We ran LDA on AlInO6Sc2 (R3, rhombohedral) (biaxially strained by +1% in the (0001) plane) and found that its CBM effective mass is 0.45 m0.

When ScPbPI2 (P-6m2) is calculated with LDA, the CBM effective mass is 0.81 m0.

When Ge3SSeTe (P3m1, trigonal) is calculated with WC, the CBM effective mass is 0.36 m0.

We ran PBEsol on K3O8Ta (I-42m, tetragonal) and found that its CBM effective mass is 1.47 m0.

We ran PBEsol on Cd4SSe2Te (Pm) (+1% biaxial strain in the (001) plane) (remark: doubtful: the gap is so narrow that the bands may be inverted) and found that its CBM effective mass is 0.05 m0.

We ran PBEsol on Al3O8ScZn2 (Cm, monoclinic) (in the Zn2GaAl3O8 lattice) and found that its CBM effective mass is 0.35 m0.

We ran LAK on Rb2Ni3S4 (Fmmm) (-1.5% uniaxial strain along [010]) and found that its CBM effective mass is 1.06 m0.

We ran r²SCAN+D3(BJ) on Na2O (Fm-3m) (+3% shear strain between [001] and [110]) and found that its CBM effective mass is 0.37 m0.

When CdI2-type I2Mg (biaxially strained by +2% in the (0001) plane) is calculated with PBE+D3(BJ), the CBM effective mass is 0.48 m0.

When Ba2O6TiZr (P4/mmm, tetragonal) (at p = 8 GPa) is calculated with PBE+U, the CBM effective mass is 0.59 m0.

When Ba2O6SnTi (P4/mmm, tetragonal) is calculated with r2SCAN (remark: doubtful), the CBM effective mass is 0.73 m0.

When ordered Sn0.25Si0.75O2 (C2, monoclinic) (-0.5% [001] uniaxial strain) is calculated with LDA, the CBM effective mass is 0.67 m0.